We ran phonons at Γ and the response to a field (r²SCAN+rVV10) on GaCdSbS in R3m, #160 and found that its ε_static as supplied to AMSET is 12.2 and its effective polar-mode energy Epo is 31 meV. When Zn2Ni3O8 in C2/m is calculated with phonons at Γ and the response to a field (r²SCAN+U), the ε_static as supplied to AMSET is 13.5 and the effective polar-mode energy Epo is 47 meV. We ran phonons at Γ and the response to a field (r²SCAN+rVV10) on ordered Mg0.5Hg0.5Te in I-42d, #122 (temperature: 600, bands: hse06, carriers: holes, doping: 19) and found that its ε_static as supplied to AMSET is 12.8 and its effective polar-mode energy Epo is 13 meV. We ran phonons at Γ and the response to a field (r²SCAN) on SnMgCs2Te4 in I-42m, #121 and found that its ε_static as supplied to AMSET is 8.1 and its effective polar-mode energy Epo is 15 meV. When Cu3TaTe4 (copper tantalum telluride) in P-43m, #215 is calculated with phonons at Γ and the response to a field (r²SCAN+rVV10), the ε_static as supplied to AMSET is 9.2 and the effective polar-mode energy Epo is 17 meV. We ran phonons at Γ and the response to a field (r²SCAN+rVV10) on SnIn2MgAs4 in I-42m, #121 and found that its ε_static as supplied to AMSET is 13.6 and its effective polar-mode energy Epo is 28 meV. When ZnSr2Ge2O7 in P-421m, #113 is calculated with phonons at Γ and the response to a field (r²SCAN), the ε_static as supplied to AMSET is 9.2 and the effective polar-mode energy Epo is 46 meV. When IrSbTe in P213 (temperature: 600, bands: hse06, carriers: holes, doping: 19) is calculated with phonons at Γ and the response to a field (r²SCAN), the ε_static as supplied to AMSET is 23.3 and the effective polar-mode energy Epo is 24 meV. When Sr3In2P4 in Pnnm (temperature: 600, bands: hse06, carriers: electrons, doping: 19) is calculated with phonons at Γ and the response to a field (r²SCAN+rVV10), the ε_static as supplied to AMSET is 15.7 and the effective polar-mode energy Epo is 31 meV. When MgZn2Se3 in Cc is calculated with phonons at Γ and the response to a field (r²SCAN), the ε_static as supplied to AMSET is 8.5 and the effective polar-mode energy Epo is 33 meV. When Bi4CdTe7 in P-3m1 is calculated with phonons at Γ and the response to a field (r²SCAN+rVV10), the ε_static as supplied to AMSET is 64.3 and the effective polar-mode energy Epo is 16 meV. When InAc3S6 in Cmc21, #36 is calculated with phonons at Γ and the response to a field (r²SCAN+rVV10), the ε_static as supplied to AMSET is 11.9 and the effective polar-mode energy Epo is 33 meV. When rhombohedral lanthanum tungsten nitride is calculated with phonons at Γ and the response to a field (r²SCAN), the ε_static as supplied to AMSET is 73.5 and the effective polar-mode energy Epo is 68 meV. When UNa2TeO7 in Imma, #74 (temperature: 900, bands: hse06, carriers: electrons, doping: 19) is calculated with phonons at Γ and the response to a field (r²SCAN), the ε_static as supplied to AMSET is 18.0 and the effective polar-mode energy Epo is 40 meV. We ran phonons at Γ and the response to a field (r²SCAN+rVV10) on BeZn3S4 in R3m, #160 (temperature: 600, carriers: electrons, doping: 19) and found that its ε_static as supplied to AMSET is 8.2 and its effective polar-mode energy Epo is 48 meV. When TaCuK2Se4 in Fddd, #70 is calculated with phonons at Γ and the response to a field (r²SCAN), the ε_static as supplied to AMSET is 8.2 and the effective polar-mode energy Epo is 15 meV. When AlHg2CuS4 in I-4, #82 (temperature: 600, bands: hse06, carriers: holes, doping: 19) is calculated with phonons at Γ and the response to a field (r²SCAN), the ε_static as supplied to AMSET is 16.4 and the effective polar-mode energy Epo is 20 meV. When MgGeAs2 in I-42d (temperature: 900, carriers: electrons, doping: 19) is calculated with phonons at Γ and the response to a field (r²SCAN+rVV10), the ε_static as supplied to AMSET is 12.0 and the effective polar-mode energy Epo is 37 meV. We ran phonons at Γ and the response to a field (r²SCAN) on tetragonal chalcocite (copper(I) sulfide) and found that its ε_static as supplied to AMSET is 14.3 and its effective polar-mode energy Epo is 26 meV. When chalcopyrite CdGeP2 in I-42d is calculated with phonons at Γ and the response to a field (r²SCAN), the ε_static as supplied to AMSET is 13.2 and the effective polar-mode energy Epo is 37 meV. We ran phonons at Γ and the response to a field (r²SCAN+rVV10) on ZnCu2GeTeS3 in P1, #1 (temperature: 900, bands: hse06, carriers: electrons, doping: 19) and found that its ε_static as supplied to AMSET is 12.0 and its effective polar-mode energy Epo is 35 meV. When SnRb2P2 in Ibam, #72 is calculated with phonons at Γ and the response to a field (r²SCAN+rVV10), the ε_static as supplied to AMSET is 10.1 and the effective polar-mode energy Epo is 20 meV. When Sc2GeTe4 in C2/m, #12 (temperature: 600, bands: hse06, carriers: holes, doping: 19) is calculated with phonons at Γ and the response to a field (r²SCAN+rVV10), the ε_static as supplied to AMSET is 47.9 and the effective polar-mode energy Epo is 20 meV. We ran phonons at Γ and the response to a field (r²SCAN+rVV10) on SrSn3Se4 in Pm and found that its ε_static as supplied to AMSET is 35.1 and its effective polar-mode energy Epo is 18 meV.